First-principles data

boron nitride (BN) (space group No. 194)
functional: a fit to the RPA's screening (on r2SCAN's bands)
inverse range of the screening: 1.40 Å⁻¹

NaLi3SiS4 (space group No. 9)
functional: r2SCANh
calculated band gap: 4.83 eV

Cr(OH)2 (space group No. 12)
functional: r2SCAN
formation energy: -1.31 eV/atom

CuMo2O7 (space group C2/c)
functional: r2SCAN
formation energy: -1.81 eV/atom

PrPdSn (space group Pnma)
functional: r2SCAN
formation energy: -0.96 eV/atom

Ag5Re3O12 (space group No. 150)
functional: r2SCAN
magnetic moment: 0.00 μB/atom

K2NiF4-type barium orthoplumbate
functional: DD-r2SCANH with spin-orbit coupling
excess of the least direct gap over the band gap by DD-r2SCANH: 0.72 eV

cesium auride (CsAu) (space group No. 62), start: r²SCAN
functional: GW (G₀W₀@r2SCAN)
calculated band gap: 1.45 eV
experimental value: CsAu (CsCl type, Pm-3m): optical gap = 2.6 eV (298 K)

MnAs2S4 (space group No. 72)
functional: r2SCAN+rVV10
density: 3.17 g/cm³
energy above competing phases: 75 meV/atom
cohesive energy: 3.49 eV/atom

lead hafnate (PbHfO3) (space group No. 167)
functional: PBE
magnetic moment: 0.00 μB/atom

Li2Lu2ON2 (space group No. 166)
functional: r2SCAN
volume: 11.4 Å³/atom

Cs2Sr2BiAs (space group No. 99)
functional: r2SCAN+rVV10
volume: 44.7 Å³/atom

Li2MnHfF8 (space group No. 82)
functional: spin-polarised G₀W₀@HSE06
margin from the conduction edge up to the lowest empty d level by G0W0 from HSE06: 0.00 eV

MgBeF4 (space group No. 180)
functional: HSE06
calculated band gap: 9.35 eV

Sc2InCl2F5 (space group I4/mmm)
functional: r2SCAN+rVV10
calculated band gap: 3.59 eV

chalcopyrite copper iron selenide, transition: Néel
functional: r2SCAN linear response
Curie-Weiss temperature by linear response: -995 K
magnon bandwidth by linear response: 132 meV
magnon speed by linear response: 54.8 km/s